Calculated properties

| Crystal | Symmetry | Method | Formation energy per atom [eV per atom] |
|---|---|---|---|
| nickel hafnium selenide (NiHfSe4) | P21/m, No. 11 | r²SCAN+rVV10 | -0.8 |
| WFe6Si | P4/mmm | r²SCAN | 0.0 |
| SrNbWTe5 | P-1 | r²SCAN | -0.6 |
| vanadium copper silicide (VCuSi) | Pnma, No. 62 | r²SCAN | -0.3 |
| lithium antimony hexafluoride | R-3, No. 148 | r²SCAN | -2.7 |
| Ni4Co3V9C36Cl32 | P1, No. 1 | r²SCAN+rVV10 | -0.8 |
| ThMnCoSn2 | P4/nmm | r²SCAN | -0.3 |
| niobium bismuth antimonide (NbBi2Sb) | C2/m, No. 12 | r²SCAN+rVV10 | 0.0 |
| tungsten silicide (W4Si3) | I-43d, No. 220 | r²SCAN | 0.1 |
| hafnium tungsten oxide (HfW2O6) | P21/c, No. 14 | r²SCAN | -2.6 |
| NiFe2SiO6 | P21/c | r²SCAN+U | -2.0 |
| zinc hafnium oxide (ZnHf2O5) | Cmc21, No. 36 | r²SCAN | -3.2 |
| Mn4Rh3Pt | R-3m | r²SCAN | -0.5 |
| BaRu2Sb2 | I4/mmm | r²SCAN | -0.5 |
| Ag2Nb2S5 | P21/m | r²SCAN+rVV10 | -0.9 |
| Ru2SO6 | P1 | r²SCAN+rVV10 | -1.2 |